a free-standing ZrO$_2$ slab (parent phase: tetragonal P42/nmc, orientation: (110), cation layers: 6) (planes indexed using lattice constants 3.6, 3.6, 5.2 Å, surface oxygen replaced by NH, 2 on each face of the 26 Å² cell) was studied in r²SCAN+rVV10 (remark: not checked against measurements; it may have no barrier to the lower form; sensitive to the arrangement of H; only metastable; the k-mesh can miss a band edge), where its ionization energy averaged over both surfaces equals 5.67 eV, its EA (average of both surfaces) equals 2.42 eV and its calculated energy gap (counting any surface states) equals 3.25 eV.